DFT results

When Co3PdFe2 [P3m1, no. 156] is calculated with revPBE, the net magnetic moment is 1.82 μB per atom.
When Fe2Ga [Cmmm, no. 65] is calculated with PBE, the net magnetic moment is 0.00 μB per atom.